Calculated properties

| Compound | Space group | Case | Functional | Result |
|---|---|---|---|---|
| Hf2NbAl | No. 63 | (010) facet, film thickness 14.8 Å | DFT-HSE06 | DOS near EF (about ±0.2 eV) 0.857 states/eV per atom |
| ZrTi2Se6 | No. 12 | 2D slab, 2L | rev-vdW-DF2 | DOS near EF (about ±0.2 eV) 0.228 states/eV per atom |
| Sr2Au | No. 58 | (001) facet, film thickness 6.7 Å | DFT-r2SCAN | DOS near EF (about ±0.2 eV) 0.754 states/eV per atom |
| CuGe2As3 | No. 44 | (100) facet, film thickness 7.9 Å | TM | DOS near EF (about ±0.2 eV) 0.240 states/eV per atom |
| Zr4TiZn | No. 123 | (110) facet, film thickness 4.4 Å | DFT-r2SCAN | DOS near EF (about ±0.2 eV) 1.179 states/eV per atom |
| ordered YTe0.5S0.5 | No. 194 | (11-20) facet, film thickness 6.0 Å | r2SCAN+SOC | DOS near EF (about ±0.2 eV) 0.513 states/eV per atom |
| PtCuAl | No. 216 | (110) facet, film thickness 10.2 Å | DFT-r2SCAN | DOS near EF (about ±0.2 eV) 0.332 states/eV per atom |
| Co4Pt | No. 87 | (110) facet, film thickness 4.0 Å | PBEsol+SOC | DOS near EF (about ±0.2 eV) 1.420 states/eV per atom; largest atomic spin magnetic moment 1.960 μ_B; largest orbital moment magnitude on any atom 0.099 μ_B |